Simulation summary

- Ca₃Cr₂O₁₄Si₄ (#15): r²SCAN attenuation length at a wavelength of 30.4 nm from time-dependent DFT 16.4 nm, attenuation length at a wavelength of 58.4 nm from time-dependent DFT 7.4 nm, R(30.4 nm) from TDDFT 1.6 %, R(58.4 nm) from TDDFT 10.2 %
- YCu3Te3 (R-3), (0001) surface: r²SCAN ionization potential (IP) 4.92 eV
- Ge₄Zr₅(001) (#92): r²SCAN surface energy per unit area 1.82 J/m^2
- InNi₄Sb (#187), spin-orbit: if heavy: the bands' velocities (r²SCAN, with PBEsol's spin-orbit correction) plasma frequency ω_p (r²SCAN, with any spin-orbit correction) 4.65 eV
- cubic BaNbO₃(210): r²SCAN surface energy per unit area 1.46 J/m^2
- GePr₅Si₂ (#140): r²SCAN, with independent particles 365 nm k value of the film 2.25, index of refraction of the film at 365 nm 2.61
- 2H-BaNiO₃: r²SCAN electronic dielectric permittivity ε_el (r2SCAN meta-GGA) 5.56
- PdZnZr₆ (#200): r²SCAN ρ_calc 7.26 g/cc, decomposition energy (negative if stable) 66 meV/atom, atomisation energy per atom 5.17 eV/atom, electronic density of states at the Fermi level N(E_F) 1.27 per eV per atom
- As₂HfNi₄(111) (#136), no spin: r²SCAN surface energy per unit area 1.58 J/m^2
- MgSb2Te4 (R-3m), (0001) surface: r²SCAN+rVV10 surface energy per unit area 0.15 J/m^2
- PtGeSe (Pca21): at 0 K, r²SCAN+rVV10 max. clamped EO coefficient r_ij 0.94 pm/V, largest n³r at constant strain 76.5 pm/V, n³r^S/ε in the optimum orientation (ε ∥ applied field) 3.05 pm/V
- Ir₂Sc₇Te₂ (#44): PBEsol rigidity modulus 36 GPa, elastic modulus (E) 96 GPa
- Ga₃Y₅(10-11) (#193): r²SCAN surface energy per unit area 1.16 J/m^2
- MoO₃Y (#62): r²SCAN ρ_calc 6.37 g/cc, decomposition energy (negative if stable) 148 meV/atom, atomisation energy per atom 6.46 eV/atom
- half-Heusler FeSbTa: r²SCAN's bands fitted to HSE06's (with spin-orbit coupling) band-gap energy of the bands employed, from HSE06 with spin-orbit coupling (SOC) 1.57 eV
- As₃Ga₄P (#215): the Bethe-Salpeter equation for an X-ray absorption spectrum (on r²SCAN's bands) σ_abs at the first P K-edge XAS peak (BSE) 0.35 Mb